Simulation summary

- SiO2/Si(001) stack, Si atom (bonded to 3 O at 1.62 to 1.64 Å and 1 Si at 2.57 Å; 1.3 Å from the defect's centre; 1.2 Å into the amorphous SiO2 from the interface) at an O vacancy (charge 0; 0.5 Å into the amorphous SiO2 from the interface) in a stack: hybrid DFT (HSE06) (remark: one small model of the interface) ground-state IAO charge of Si 1.43 e